Computed values

With GGA-PBEsol, we obtain for a neutral O vacancy (site 5 of 6) in Al4GeSiO10 in Amm2 (48-atom cell, from the pure elements) a defect formation energy of 4.9 eV. With HISS, we obtain for the (10$\bar{1}$0) InNiLa surface in P$\bar{6}$2m, No. 189 (19.2 Å slab) (remark: doubtful: it includes the strain energy of another functional's geometry) a surface energy of 1.1 J/m². Calculations on the (110) GaPtV surface in I4mm, No. 107 (3.9 Å slab) with HSE (remark: doubtful: it includes the strain energy of another functional's geometry) yield a surface energy of 1.8 J/m². With GGA-PBEsol, we obtain for Ga substituting for Ni (4-fold site) in Ni2Mo3O8 in P63mc (1 in 4) a net spin moment of the cell of 5 μB and a largest spin moment on one atom of 1.443 μB.